{"formula": "triclinic C6H4F4Br2As2", "sg": "P-1, #2", "xc": "DFT (LDA)", "CBM effective mass [m_e]": 2.04}
{"formula": "high-temperature hexagonal BaAl2O4", "case": "-1.2% biaxial strain parallel to (0001)", "xc": "optPBE-vdW", "CBM effective mass [m_e]": 0.45}
{"formula": "Ge4Se3Te", "sg": "Pm", "xc": "DFT (LDA)", "CBM effective mass [m_e]": 0.22}
{"formula": "tetragonal YbFCl", "sg": "P4/nmm, #129", "xc": "WC", "CBM effective mass [m_e]": 0.80}